First-principles data

PBEsol run on SrCaZn4P4 [C2/m] finished: longitudinal speed of sound in a polycrystal = 5.503 km/s, transverse speed of sound in a polycrystal = 3.226 km/s, elastic Debye temperature = 397.5 K
PET-MAD-S 1.6+D3(BJ) (machine-learned potential) run on aluminum arsenide finished: longitudinal speed of sound in a polycrystal = 5.742 km/s, transverse speed of sound in a polycrystal = 3.269 km/s, elastic Debye temperature = 382.7 K; vs experiment: longitudinal speed of sound = 5.7 km/s (approximate, derived from GaAs/AlAs superlattice line frequencies with elastic model, along growth axis, Raman folded acoustic phonons), Debye temperature = 417 K (sphalerite)